Crystal, System, Method, Remark, d(vac–Be) for the 3 Be atoms closest to the vacancy [Å], Vacancy–Be distance (4th nearest Be atom) [Å]
wurtzite BeO, "oxygen monovacancy (V_O), net charge +2 e", PBEsol, a lower structure may have been missed; this charge state may not be the stable one, 2.03, 2.21